Crystal; Space group; System; Method; Remark; Charge-state transition level (0/-) referenced to the VBM [eV]; Linear pressure coefficient of ε(0/-1) − E_VBM [meV/GPa]; d[EC − ε(0/-1)]/dP [meV/GPa]
ordered Hf0.5Zr0.5O2; Pc, #7; N_O–Va_O center, alloy with ordered site occupancies, energetically preferred defect structure taken separately for each charge; r2SCAN; "its two charges lie on unlike sites or axes; not checked against measurements"; 3.31; 0; 13